Simulation summary

Q: What does RPBE + harmonic transition-state theory on rescaled r²SCAN geometries and vibrations give for Cl migration by the interstitial mechanism in Ti5Si3 (P63/mcm) (in the fastest direction, along [001]) (remark: not checked against measurements; one saddle of the network is mostly a move of host atoms, with an assumed prefactor)?
A: The log10 of the diffusion coefficient in m²/s at 100 °C is -41.8, the log10 of the diffusion coefficient in m²/s at 400 °C is -26.1, the log10 of the diffusion coefficient in m²/s at 800 °C is -18.8, the apparent activation energy of the diffusion coefficient at 400 °C is 2.62 eV and the log10 D0 (D0 in m²/s, T = 400 °C) is -6.5.

Task: estimate the PBEsol + harmonic transition-state theory on rescaled r²SCAN geometries and vibrations result for one additional C atom incorporated in an amorphous Ti₄₇N₃₃O₂₀ matrix (without quantum tunnelling, averaged across cells) (remark: not checked against measurements; a site's energy may be too low, if the glass itself settled; a most stable site has a host atom moved to another place, and a lower one may have been missed; an unconverged hop may be higher; the chain of hops may not join up in DFT; for H in metallic glasses such barriers are mostly above the measured ones; a learned potential made the glass; may be off by several orders of magnitude).
Answer: log10 of the diffusion coefficient in m²/s at 25 °C -82.3, log10 of the diffusion coefficient in m²/s at 100 °C -67.1 and log10 of the diffusion coefficient in m²/s at 400 °C -40.1

Task: estimate the PBEsol + harmonic transition-state theory on rescaled r²SCAN geometries and vibrations result for diffusion of interstitial Cl in dititanium nitride (P4₂/mnm) (stable site: Cl in place of N, N pushed out, slowest path inside the (001) plane) (remark: not checked against measurements; the lowest interstitial has a host atom off its site, which may take a high barrier to reach; in the undisturbed crystal it would dissolve less, bind to vacancies more strongly and perhaps move faster; one saddle of the network is mostly a move of host atoms, with an assumed prefactor; reaching this path from the most stable site may cost more).
Answer: log10 of the diffusion coefficient in m²/s at 100 °C -45.1, log10 of the diffusion coefficient in m²/s at 400 °C -28.2, log10 of the diffusion coefficient in m²/s at 800 °C -20.3, apparent activation energy of the diffusion coefficient at 400 °C 2.82 eV and log10 D0 (D0 in m²/s, T = 400 °C) -7.1

Task: estimate the RPBE + harmonic transition-state theory on rescaled r²SCAN geometries and vibrations result for diffusion of interstitial B in niobium disilicide (P6₂22) (fast-diffusion direction, parallel to the (001) plane) (remark: not checked against measurements).
Answer: log10 of the diffusion coefficient in m²/s at 100 °C -33.2, log10 of the diffusion coefficient in m²/s at 400 °C -20.9, log10 of the diffusion coefficient in m²/s at 800 °C -15.2, apparent activation energy of the diffusion coefficient at 400 °C 2.04 eV and log10 D0 (D0 in m²/s, T = 400 °C) -5.7

Q: What does r²SCAN + harmonic transition-state theory give for diffusion of interstitial S in AlN₂Ti (I4₁/amd) (in its stable configuration S displaces N and occupies its site, in the direction of fastest diffusion, which lies in the (001) plane) (remark: not checked against measurements; the small cell strains the interstitial, raising its energy; the small cell strains the saddle, raising its energy; one saddle of the network is mostly a move of host atoms, with an assumed prefactor; a lower path may have been missed; most of the impurity would be trapped at vacancies, so a measured diffusivity would be lower)?
A: The log10 of the diffusion coefficient in m²/s at 100 °C is -55.3, the log10 of the diffusion coefficient in m²/s at 400 °C is -33.8, the log10 of the diffusion coefficient in m²/s at 800 °C is -23.7, the apparent activation energy of the diffusion coefficient at 400 °C is 3.59 eV and the log10 D0 (D0 in m²/s, T = 400 °C) is -7.0.

Task: estimate the RPBE + harmonic transition-state theory on rescaled r²SCAN geometries and vibrations result for diffusion of interstitial H in cobalt monosilicide (P2₁3) (over-barrier hopping only) (remark: not checked against measurements; one hop wasn't confirmed by a DFT saddle, so a barrier may be higher).
Answer: log10 of the diffusion coefficient in m²/s at 100 °C -17.9, log10 of the diffusion coefficient in m²/s at 400 °C -12.5, log10 of the diffusion coefficient in m²/s at 800 °C -10.0, apparent activation energy of the diffusion coefficient at 400 °C 0.90 eV and log10 D0 (D0 in m²/s, T = 400 °C) -5.8

Task: estimate the RPBE + harmonic transition-state theory on rescaled r²SCAN geometries and vibrations result for diffusion of interstitial P in molybdenum mononitride (Pnma) (kick-out configuration with P in place of N at the energy minimum, transport along the fastest axis [001]) (remark: not checked against measurements; the small cell strains the interstitial, raising its energy; the small cell strains the saddle, raising its energy; one saddle of the network is mostly a move of host atoms, with an assumed prefactor; a lower path may have been missed; most of the impurity would be trapped at vacancies, so a measured diffusivity would be lower; reaching this path from the most stable site may cost more).
Answer: log10 of the diffusion coefficient in m²/s at 100 °C -50.2, log10 of the diffusion coefficient in m²/s at 400 °C -30.7, log10 of the diffusion coefficient in m²/s at 800 °C -21.8, apparent activation energy of the diffusion coefficient at 400 °C 3.23 eV and log10 D0 (D0 in m²/s, T = 400 °C) -6.6

Q: What does RPBE + harmonic transition-state theory on rescaled r²SCAN geometries and vibrations give for P migration by the interstitial mechanism in Mo3Al (Pm-3n) (remark: not checked against measurements; most of the impurity would be trapped at vacancies, so a measured diffusivity would be lower)?
A: The log10 of the diffusion coefficient in m²/s at 100 °C is -9.6, the log10 of the diffusion coefficient in m²/s at 400 °C is -8.3, the log10 of the diffusion coefficient in m²/s at 800 °C is -7.8, the apparent activation energy of the diffusion coefficient at 400 °C is 0.21 eV and the log10 D0 (D0 in m²/s, T = 400 °C) is -6.8.

Task: estimate the RPBE + harmonic transition-state theory on rescaled r²SCAN geometries and vibrations result for diffusion of interstitial Cl in tungsten mononitride (Pm3̄m) (in its equilibrium configuration Cl kicks out a host N atom and occupies its site) (remark: not checked against measurements; the lowest interstitial has a host atom off its site, which may take a high barrier to reach; in the undisturbed crystal it would dissolve less, bind to vacancies much more strongly and perhaps move faster; one saddle of the network is mostly a move of host atoms, with an assumed prefactor; a lower path may have been missed).
Answer: log10 of the diffusion coefficient in m²/s at 100 °C -76.5, log10 of the diffusion coefficient in m²/s at 400 °C -46.0, log10 of the diffusion coefficient in m²/s at 800 °C -31.8, apparent activation energy of the diffusion coefficient at 400 °C 5.08 eV and log10 D0 (D0 in m²/s, T = 400 °C) -8.0

Task: estimate the PBEsol + harmonic transition-state theory on rescaled r²SCAN geometries and vibrations result for one additional F atom incorporated in an amorphous W₆₄B₂₀N₁₆ matrix (without quantum tunnelling, averaged across cells) (remark: not checked against measurements; a site's energy may be too low, if the glass itself settled; a most stable site has a host atom moved to another place, and a lower one may have been missed; one hop may have a higher saddle; a cell of the glass isn't fully settled; the settled glass's own saddles weren't calculated, which makes the barrier unsure; an unconverged hop may be higher; leaves out a cell with no converged saddle; for H in metallic glasses such barriers are mostly above the measured ones; a learned potential made the glass; may be off by several orders of magnitude).
Answer: log10 of the diffusion coefficient in m²/s at 25 °C -62.8, log10 of the diffusion coefficient in m²/s at 100 °C -51.5 and log10 of the diffusion coefficient in m²/s at 400 °C -31.7

Task: estimate the r²SCAN + harmonic transition-state theory result for diffusion of interstitial He in tantalum heminitride (P3̄1m) (along [001], the slowest diffusion direction) (remark: not checked against measurements; most of the impurity would be trapped at vacancies, so a measured diffusivity would be lower; reaching this path from the most stable site may cost more).
Answer: log10 of the diffusion coefficient in m²/s at 100 °C -14.6, log10 of the diffusion coefficient in m²/s at 400 °C -11.0, log10 of the diffusion coefficient in m²/s at 800 °C -9.3, apparent activation energy of the diffusion coefficient at 400 °C 0.60 eV and log10 D0 (D0 in m²/s, T = 400 °C) -6.5

Task: estimate the PBEsol + harmonic transition-state theory on rescaled r²SCAN geometries and vibrations result for diffusion of interstitial O in nickel monosilicide (Pnma) (along [100], the slowest diffusion direction) (remark: not checked against measurements).
Answer: log10 of the diffusion coefficient in m²/s at 100 °C -17.3, log10 of the diffusion coefficient in m²/s at 400 °C -12.4, log10 of the diffusion coefficient in m²/s at 800 °C -10.2, apparent activation energy of the diffusion coefficient at 400 °C 0.80 eV and log10 D0 (D0 in m²/s, T = 400 °C) -6.4